First-principles data

r²SCAN0 run on HfSnF₆ [Fm3̄m], anion: F finished: hydrolysis reaction energy ΔE for HF generation = 0.31 eV per H₂O
r²SCAN run on beta-NaCaAlF₆, anion: F finished: hydrolysis reaction energy ΔE for HF generation = 0.40 eV per H₂O